DFT results

- gas-phase reaction BHBr2 → BHBr + Br: a collision-limit estimate on CCSD(T)//PBE0-D3(BJ) (remark: not checked against measurements) log10 of an upper bound on the high-pressure rate constant in s⁻¹ (200 °C) -30.3, log10 of an upper bound on the high-pressure rate constant in s⁻¹ (300 °C) -22.1, log10 of an upper bound on the high-pressure rate constant in s⁻¹ (400 °C) -16.3
- gas-phase reaction [AlH2Et]2 → 2 AlH2Et: a collision-limit estimate on CCSD(T)//PBE0-D3(BJ) (remark: not checked against measurements) log10 of an upper bound on the high-pressure rate constant in s⁻¹ (200 °C) 3.4, log10 of an upper bound on the high-pressure rate constant in s⁻¹ (300 °C) 6.3, log10 of an upper bound on the high-pressure rate constant in s⁻¹ (400 °C) 8.3
- gas-phase reaction WOF4(OH2) → WOF4 + H2O: a collision-limit estimate on PBE0-D3(BJ) (remark: not checked against measurements) log10 of an upper bound on the high-pressure rate constant in s⁻¹ (200 °C) 9.3, log10 of an upper bound on the high-pressure rate constant in s⁻¹ (300 °C) 10.5, log10 of an upper bound on the high-pressure rate constant in s⁻¹ (400 °C) 11.3
- gas-phase reaction AsCl2(SMe) → AsCl2 + SMe: a collision-limit estimate on PBE0-D3(BJ) (remark: not checked against measurements) log10 of an upper bound on the high-pressure rate constant in s⁻¹ (200 °C) -7.8, log10 of an upper bound on the high-pressure rate constant in s⁻¹ (300 °C) -3.2, log10 of an upper bound on the high-pressure rate constant in s⁻¹ (400 °C) 0.0
- gas-phase reaction Mg(guan)2 → Mg(guan) + guan, guan: N,N'-diisopropyl-2-dimethylamidoguanidinato: a collision-limit estimate on r2SCAN-D4//PBE0-D3(BJ) (remark: not checked against measurements) log10 of an upper bound on the high-pressure rate constant in s⁻¹ (200 °C) -24.3, log10 of an upper bound on the high-pressure rate constant in s⁻¹ (300 °C) -16.3, log10 of an upper bound on the high-pressure rate constant in s⁻¹ (400 °C) -10.6
- gas-phase reaction Ta(SiCl3)Cl4 → TaCl4 + SiCl3: a collision-limit estimate on r2SCAN-D4//PBE0-D3(BJ) (remark: not checked against measurements) log10 of an upper bound on the high-pressure rate constant in s⁻¹ (200 °C) -0.1, log10 of an upper bound on the high-pressure rate constant in s⁻¹ (300 °C) 3.3, log10 of an upper bound on the high-pressure rate constant in s⁻¹ (400 °C) 5.7
- gas-phase reaction Co(CO)2(NO)(thf) → Co(CO)(NO)(thf) + CO, thf: tetrahydrofuran: a collision-limit estimate on r2SCAN-D4//PBE0-D3(BJ) (remark: not checked against measurements; the functionals disagree widely; the program warned about an electronic state) log10 of an upper bound on the high-pressure rate constant in s⁻¹ (200 °C) 0.7, log10 of an upper bound on the high-pressure rate constant in s⁻¹ (300 °C) 3.7, log10 of an upper bound on the high-pressure rate constant in s⁻¹ (400 °C) 5.8
- gas-phase reaction In(tfac)3 → In(tfac)2 + tfac, tfac: trifluoroacetylacetonato: a collision-limit estimate on ωB97M-V//PBE0-D3(BJ) (remark: not checked against measurements) log10 of an upper bound on the high-pressure rate constant in s⁻¹ (200 °C) -20.6, log10 of an upper bound on the high-pressure rate constant in s⁻¹ (300 °C) -13.3, log10 of an upper bound on the high-pressure rate constant in s⁻¹ (400 °C) -8.1
- gas-phase reaction SbCl2(OiPr) → SbCl2 + OiPr: a collision-limit estimate on ωB97M(2)//PBE0-D3(BJ) (remark: not checked against measurements) log10 of an upper bound on the high-pressure rate constant in s⁻¹ (200 °C) -15.9, log10 of an upper bound on the high-pressure rate constant in s⁻¹ (300 °C) -9.7, log10 of an upper bound on the high-pressure rate constant in s⁻¹ (400 °C) -5.3
- gas-phase reaction NbCl2 → NbCl + Cl: a collision-limit estimate on CCSD(T)//PBE0-D3(BJ) (remark: not checked against measurements) log10 of an upper bound on the high-pressure rate constant in s⁻¹ (200 °C) -38.8, log10 of an upper bound on the high-pressure rate constant in s⁻¹ (300 °C) -29.2, log10 of an upper bound on the high-pressure rate constant in s⁻¹ (400 °C) -22.5
- gas-phase reaction HfCpMe3 → HfCpMe2 + Me: a collision-limit estimate on ωB97M-V//PBE0-D3(BJ) (remark: not checked against measurements) log10 of an upper bound on the high-pressure rate constant in s⁻¹ (200 °C) -17.3, log10 of an upper bound on the high-pressure rate constant in s⁻¹ (300 °C) -11.0, log10 of an upper bound on the high-pressure rate constant in s⁻¹ (400 °C) -6.6
- gas-phase reaction YFCl2 → YCl2 + F: a collision-limit estimate on ωB97M-V//PBE0-D3(BJ) (remark: not checked against measurements) log10 of an upper bound on the high-pressure rate constant in s⁻¹ (200 °C) -56.6, log10 of an upper bound on the high-pressure rate constant in s⁻¹ (300 °C) -43.8, log10 of an upper bound on the high-pressure rate constant in s⁻¹ (400 °C) -34.8
- gas-phase reaction Ta(NMe2) → Ta + NMe2: a collision-limit estimate on PBE0-D3(BJ) (remark: not checked against measurements; spin-orbit coupling is treated only roughly) log10 of an upper bound on the high-pressure rate constant in s⁻¹ (200 °C) -17.4, log10 of an upper bound on the high-pressure rate constant in s⁻¹ (300 °C) -11.5, log10 of an upper bound on the high-pressure rate constant in s⁻¹ (400 °C) -7.4
- gas-phase reaction AlF(OH)2 → AlF(OH) + OH: a collision-limit estimate on ωB97M-V//PBE0-D3(BJ) (remark: not checked against measurements) log10 of an upper bound on the high-pressure rate constant in s⁻¹ (200 °C) -41.3, log10 of an upper bound on the high-pressure rate constant in s⁻¹ (300 °C) -31.0, log10 of an upper bound on the high-pressure rate constant in s⁻¹ (400 °C) -23.8
- gas-phase reaction [AlCl2(NH2)]2 → 2 AlCl2(NH2): a collision-limit estimate on ωB97M-V//PBE0-D3(BJ) (remark: not checked against measurements) log10 of an upper bound on the high-pressure rate constant in s⁻¹ (200 °C) -9.9, log10 of an upper bound on the high-pressure rate constant in s⁻¹ (300 °C) -4.5, log10 of an upper bound on the high-pressure rate constant in s⁻¹ (400 °C) -0.8
- the gas-phase reaction As(NEt2)3 → As(NEt2)2 + NEt2: a collision-limit estimate on ωB97M-V//PBE0-D3(BJ) (remark: not checked against measurements) log10 of an upper bound on the high-pressure rate constant in s⁻¹ (200 °C) -4.1, log10 of an upper bound on the high-pressure rate constant in s⁻¹ (300 °C) 0.3, log10 of an upper bound on the high-pressure rate constant in s⁻¹ (400 °C) 3.3
- gas-phase reaction GeCl3(OSiMe3) → GeCl3 + OSiMe3: a collision-limit estimate on ωB97M(2)//PBE0-D3(BJ) (remark: not checked against measurements) log10 of an upper bound on the high-pressure rate constant in s⁻¹ (200 °C) -29.1, log10 of an upper bound on the high-pressure rate constant in s⁻¹ (300 °C) -20.6, log10 of an upper bound on the high-pressure rate constant in s⁻¹ (400 °C) -14.6
- gas-phase reaction Ru(dmamp)2 → Ru(dmamp) + dmamp, dmamp: 1-dimethylamino-2-methyl-2-propoxo: a collision-limit estimate on r2SCAN-D4//PBE0-D3(BJ) (remark: not checked against measurements; a ground state's spin is unsure) log10 of an upper bound on the high-pressure rate constant in s⁻¹ (200 °C) -30.7, log10 of an upper bound on the high-pressure rate constant in s⁻¹ (300 °C) -21.5, log10 of an upper bound on the high-pressure rate constant in s⁻¹ (400 °C) -15.0
- gas-phase reaction Al(NMe2)(OiPr)2 → Al(OiPr)2 + NMe2: a collision-limit estimate on r2SCAN-D4//PBE0-D3(BJ) (remark: not checked against measurements) log10 of an upper bound on the high-pressure rate constant in s⁻¹ (200 °C) -19.2, log10 of an upper bound on the high-pressure rate constant in s⁻¹ (300 °C) -12.4, log10 of an upper bound on the high-pressure rate constant in s⁻¹ (400 °C) -7.6
- gas-phase reaction RuCpH(CO)2 → RuCpH(CO) + CO: a collision-limit estimate on r2SCAN-D4//PBE0-D3(BJ) (remark: not checked against measurements) log10 of an upper bound on the high-pressure rate constant in s⁻¹ (200 °C) -11.2, log10 of an upper bound on the high-pressure rate constant in s⁻¹ (300 °C) -6.0, log10 of an upper bound on the high-pressure rate constant in s⁻¹ (400 °C) -2.4
- gas-phase reaction SiF3(OtBu) → SiF2(OtBu) + F: a collision-limit estimate on PBE0-D3(BJ) (remark: not checked against measurements) log10 of an upper bound on the high-pressure rate constant in s⁻¹ (200 °C) -54.7, log10 of an upper bound on the high-pressure rate constant in s⁻¹ (300 °C) -42.1, log10 of an upper bound on the high-pressure rate constant in s⁻¹ (400 °C) -33.2
- gas-phase reaction PtCl2 → PtCl + Cl: a collision-limit estimate on CCSD(T)//PBE0-D3(BJ) (remark: not checked against measurements; spin-orbit coupling is treated only roughly; the program warned about an electronic state) log10 of an upper bound on the high-pressure rate constant in s⁻¹ (200 °C) -20.7, log10 of an upper bound on the high-pressure rate constant in s⁻¹ (300 °C) -14.2, log10 of an upper bound on the high-pressure rate constant in s⁻¹ (400 °C) -9.5
- gas-phase reaction In(OH)2 → In(OH) + OH: a collision-limit estimate on PBE0-D3(BJ) (remark: not checked against measurements) log10 of an upper bound on the high-pressure rate constant in s⁻¹ (200 °C) -2.2, log10 of an upper bound on the high-pressure rate constant in s⁻¹ (300 °C) 1.1, log10 of an upper bound on the high-pressure rate constant in s⁻¹ (400 °C) 3.4
- gas-phase reaction Ni(CO)3(PH3) → Ni(CO)3 + PH3: a collision-limit estimate on CCSD(T)//PBE0-D3(BJ) (remark: not checked against measurements; the program warned about an electronic state) log10 of an upper bound on the high-pressure rate constant in s⁻¹ (200 °C) 5.8, log10 of an upper bound on the high-pressure rate constant in s⁻¹ (300 °C) 7.9, log10 of an upper bound on the high-pressure rate constant in s⁻¹ (400 °C) 9.3